When cerium nickel zirconium oxide (Ce<sub>2</sub>NiZrO<sub>6</sub>) [Fm-3m, no. 225] is calculated with SevenNet-0 (machine-learned potential), the V/N is 13.3 Å³ per atom.
We ran HSEsol on scandium indium oxide (ScInO<sub>3</sub>) [R3c, no. 161] and found that its theoretical band gap is 4.32 eV.
We ran r2SCAN+D3(BJ)-ATM on tungsten disulfide [P6<sub>3</sub>/mmc, no. 194] ((0001) in-plane biaxial strain of -1.2%) and found that its lowest zone-center optical phonon frequency (negative if imaginary) is 24.02 cm-1.
We ran MS2 on Bi1 P1 Se1 Te2 [R3m, no. 160] (remark: doubtful: it includes the strain energy of another functional's geometry) and found that its formation energy from the elements is 0.02 eV/atom.
When γ-CuBr [F-43m] (-1% biaxial strain in the (111) plane) is calculated with GFN1-xTB (tight binding), the average electron effective mass is 0.32 m0. Measurements on unstrained CuBr (cubic (Td), F-43m) find an electron mass of 0.25 m_e (single crystal).
When Au2 Cu1 I1 S3 Te1 [Cm, no. 8] is calculated with GGA-PBE (remark: doubtful), the hole effective mass m<sub>h</sub>* harmonically averaged over directions is 1.404 m0.
When B3 C1 Ir2 [Pmn2<sub>1</sub>, no. 31] is calculated with PET-OMat-S (machine-learned potential), the formation energy from the elements is 0.13 eV/atom.
When ordered Ga<sub>1.5</sub>Al<sub>1.5</sub>N<sub>2</sub>As [Pmm2, no. 25] (+1% uniaxial strain parallel to [010]) is calculated with LDA, the density of electronic states g(E) within roughly 0.4 eV on either side of the Fermi level is 0.116 states/eV per atom.